CeIr2B2 in I4/mmm
functional: DFT (LDA)
density: 13.03 g/cm³
states at Fermi level: 1.01 per eV per atom

rhombohedral GeSe in #166
functional: r²SCAN+D4
density: 5.25 g/cm³
expt.: GeSe (Pnma): density = 5.6 g/cm³

monoclinic Ti2NdKO6 in #10
functional: DFT-r2SCAN
density: 4.10 g/cm³

Ag3NbSe4 in P-43m
functional: r²SCAN+rVV10
density: 5.29 g/cm³
energy above competing phases: 23 meV/atom
cohesive energy: 3.82 eV/atom

rhombohedral PbSnB2O6 in #148
functional: r²SCAN+rVV10
density: 6.15 g/cm³
energy above competing phases: 10 meV/atom
cohesive energy: 5.82 eV/atom

rhombohedral Pd3Na2Ge in #166
functional: r²SCAN+rVV10
density: 7.06 g/cm³
energy above competing phases: -63 meV/atom
cohesive energy: 3.67 eV/atom
states at Fermi level: 0.41 per eV per atom

monoclinic HfS3 in #11
functional: r²SCAN+rVV10
density: 5.58 g/cm³
energy above competing phases: -39 meV/atom
cohesive energy: 5.37 eV/atom
expt.: density = 5.7 g/cm³

YCoC in P42/mmc
functional: r²SCAN+rVV10
density: 5.84 g/cm³
energy above competing phases: -37 meV/atom
cohesive energy: 6.06 eV/atom
states at Fermi level: 0.24 per eV per atom

tetragonal CuRaN in #123
functional: r²SCAN+rVV10
density: 7.88 g/cm³
energy above competing phases: 117 meV/atom
cohesive energy: 3.81 eV/atom
states at Fermi level: 0.30 per eV per atom

Eu2NBr in R-3m
functional: DFT-r2SCAN
density: 7.35 g/cm³
energy above competing phases: -61 meV/atom
cohesive energy: 4.23 eV/atom
states at Fermi level: 0.58 per eV per atom

cubic TaIrBa2O6 in #225
functional: DFT-r2SCAN
density: 9.24 g/cm³
energy above competing phases: 15 meV/atom
cohesive energy: 6.29 eV/atom

scheelite YLiF4
functional: DFT-r2SCAN
density: 4.00 g/cm³
energy above competing phases: -10 meV/atom
expt.: density = 3.95 g/cm³ (scheelite, single crystal)

Cu3Au-type Ir3Pa
functional: DFT-PBE
density: 19.70 g/cm³
energy above competing phases: -244 meV/atom
cohesive energy: 8.08 eV/atom
states at Fermi level: 0.47 per eV per atom

orthorhombic Nb2Ba5O10 in #20
functional: DFT-r2SCAN
density: 5.86 g/cm³
cohesive energy: 6.12 eV/atom

triclinic LiAsClF5 in #1
functional: r²SCAN+rVV10
density: 3.18 g/cm³
energy above competing phases: 50 meV/atom
cohesive energy: 3.62 eV/atom

CaSO4 in I-4
functional: DFT-r2SCAN
density: 1.54 g/cm³
cohesive energy: 4.95 eV/atom
expt.: CaSO4 (CaSO4 II (anhydrite), Cmcm): density = 2.96 g/cm³; CaSO4 (Cmcm): cohesive energy = 2887.8 kJ/mol (298 K, enthalpy of atomisation at 298.15 K)

Zn2GeS4 in I-4
functional: r²SCAN+rVV10
density: 3.88 g/cm³
cohesive energy: 3.54 eV/atom

SnGeO4 in P21/c
functional: r²SCAN+rVV10
density: 6.69 g/cm³
energy above competing phases: 34 meV/atom
cohesive energy: 5.05 eV/atom

calcite-type AlBO3 in R-3c
functional: DFT-r2SCAN
density: 3.60 g/cm³
energy above competing phases: 1 meV/atom
cohesive energy: 6.62 eV/atom

zavaritskite (BiOF) in P4/nmm
functional: r²SCAN+rVV10
density: 9.45 g/cm³
energy above competing phases: -33 meV/atom
cohesive energy: 4.11 eV/atom
expt.: density = 9 g/cm³ (zavaritskite, measured specific gravity)

YIr2Si2 in I4/mmm
functional: DFT-r2SCAN
density: 10.73 g/cm³
cohesive energy: 6.72 eV/atom
states at Fermi level: 0.35 per eV per atom

hexagonal ZnIr3 in #187
functional: DFT-r2SCAN
density: 18.99 g/cm³
cohesive energy: 5.75 eV/atom
states at Fermi level: 0.923 per eV per atom

tetragonal BiYO4 in #125
functional: r²SCAN+rVV10
density: 7.72 g/cm³
cohesive energy: 5.33 eV/atom

monoclinic W2O5Cl2 in #12
functional: r²SCAN+D4
density: 5.55 g/cm³

tetragonal NiTh2 in #140
functional: DFT-PBE
density: 11.70 g/cm³
energy above competing phases: 45 meV/atom
cohesive energy: 6.04 eV/atom
states at Fermi level: 1.07 per eV per atom

tetragonal VNa3O4 in #114, spin-restricted
functional: DFT-r2SCAN
density: 3.00 g/cm³
cohesive energy: 4.71 eV/atom
expt.: VNa3O4 (cubic): density = 2.722 g/cm³

monoclinic Ga2O3
functional: DFT-r2SCAN
density: 5.93 g/cm³
energy above competing phases: -343 meV/atom
cohesive energy: 4.93 eV/atom
expt.: density = 5.95 g/cm³ (β), cohesive energy = 4.9031 eV per atom (β, monoclinic, 0 K)

BaSrPtAg in Pmmn
functional: DFT-PBE
density: 6.92 g/cm³
energy above competing phases: 22 meV/atom
cohesive energy: 3.44 eV/atom
states at Fermi level: 0.59 per eV per atom

CaCuC in C2/m, no spin
functional: r²SCAN+rVV10
density: 4.03 g/cm³
cohesive energy: 4.72 eV/atom
states at Fermi level: 0.262 per eV per atom

Pd3ThSe4 in Pm-3n
functional: DFT-r2SCAN
density: 8.24 g/cm³
energy above competing phases: 31 meV/atom
cohesive energy: 4.49 eV/atom
states at Fermi level: 0.33 per eV per atom

B2 ThTe
functional: DFT-r2SCAN
density: 10.36 g/cm³
energy above competing phases: -58 meV/atom
cohesive energy: 5.35 eV/atom
states at Fermi level: 0.43 per eV per atom
expt.: density = 10.61 g/cm³ (CsCl type, X-ray density)

alpha-AlLi5O4
functional: DFT-r2SCAN
density: 2.28 g/cm³
energy above competing phases: -19 meV/atom
cohesive energy: 4.67 eV/atom
expt.: AlLi5O4 (phase not stated): density = 2.22 g/cm³